[r²SCAN+U] triclinic MgW4O12 (space group P1): vibrational Helmholtz energy A_vib at 50 K = 71 meV atom⁻¹, vibrational Helmholtz energy A_vib at 100 K = 70 meV atom⁻¹, vibrational Helmholtz energy A_vib at 200 K = 61 meV atom⁻¹, vibrational Helmholtz energy A_vib at 298 K = 46 meV atom⁻¹, vibrational Helmholtz energy A_vib at 600 K = -37 meV atom⁻¹, vibrational Helmholtz energy A_vib at 1000 K = -201 meV atom⁻¹
[r²SCAN+rVV10] monoclinic BaC2S2O6F6 (barium trifluoromethanesulfonate) (space group C2/c): vibrational Helmholtz energy A_vib at 50 K = 94 meV atom⁻¹, vibrational Helmholtz energy A_vib at 100 K = 90 meV atom⁻¹, vibrational Helmholtz energy A_vib at 200 K = 78 meV atom⁻¹, vibrational Helmholtz energy A_vib at 298 K = 59 meV atom⁻¹, vibrational Helmholtz energy A_vib at 600 K = -30 meV atom⁻¹, vibrational Helmholtz energy A_vib at 1000 K = -198 meV atom⁻¹
[r²SCAN+rVV10] triclinic C4H8Li2O8 (space group P-1): vibrational Helmholtz energy A_vib at 50 K = 187 meV atom⁻¹, vibrational Helmholtz energy A_vib at 100 K = 186 meV atom⁻¹, vibrational Helmholtz energy A_vib at 200 K = 181 meV atom⁻¹, vibrational Helmholtz energy A_vib at 298 K = 172 meV atom⁻¹, vibrational Helmholtz energy A_vib at 600 K = 122 meV atom⁻¹, vibrational Helmholtz energy A_vib at 1000 K = 15 meV atom⁻¹
[DFT-r2SCAN] monoclinic Na2Gd2MgSi4O12F2 (space group P21/c): vibrational Helmholtz energy A_vib at 50 K = 80 meV atom⁻¹, vibrational Helmholtz energy A_vib at 100 K = 79 meV atom⁻¹, vibrational Helmholtz energy A_vib at 200 K = 71 meV atom⁻¹, vibrational Helmholtz energy A_vib at 298 K = 56 meV atom⁻¹, vibrational Helmholtz energy A_vib at 600 K = -24 meV atom⁻¹, vibrational Helmholtz energy A_vib at 1000 K = -182 meV atom⁻¹